First-principles data

calcite-type GaBO3 (R-3c) was studied in HSE06, where its calculated least direct gap equals 6.26 eV.
HgHCl (P4/nmm) was studied in HSE06, where its calculated least direct gap equals 5.34 eV.
SiHS (R-3) was studied in HSE06, where its calculated least direct gap equals 4.04 eV.
AuAgF6 (P42/mcm) was studied in HSE06, where its calculated least direct gap equals 1.54 eV and its calculated band gap with spin-orbit coupling equals 1.55 eV.
Within PBE, Nb2Ba3S8 (R-3m) is found to have a calculated least direct gap of 2.14 eV.
Within HSE06, ZrOTe (P4/nmm) is found to have a calculated least direct gap of 1.50 eV.
Within r2SCAN+rVV10, TlCrO2 (P21/m) is found to have a calculated least direct gap of 1.01 eV.
CrScN2 (C2/c) was studied in HSE06, where its calculated least direct gap equals 2.74 eV.
Within HSE06, elpasolite ScLiK2F6 (Fm-3m) is found to have a calculated least direct gap of 9.48 eV.
K2SnGeF6 (Pm) was studied in HSE06, where its calculated least direct gap equals 4.95 eV.
cesium hexafluorophosphate (R-3) was studied in r2SCAN0, where its calculated least direct gap equals 11.49 eV, its density equals 3.62 g/cm³ and its energy above competing phases equals -245 meV/atom.
Within PBEsol, actinium iodide (P63/m) is found to have a calculated least direct gap of 2.75 eV.
Within r2SCANh, Bi2TlO4Br (Amm2) is found to have a calculated least direct gap of 3.32 eV, a density of 8.70 g/cm³ and an energy above competing phases of 35 meV/atom.
Within r2SCANh, Be2ZnO3 (Imm2) is found to have a calculated least direct gap of 4.95 eV, a density of 4.46 g/cm³ and an energy above competing phases of 61 meV/atom.
Within r2SCANh, CuSm3SiS7 (P63) (remark: 4f levels left out) is found to have a calculated least direct gap of 2.71 eV.
Within HSE06, CdCa2Sb2 (Pnma) is found to have a calculated least direct gap of 0.78 eV.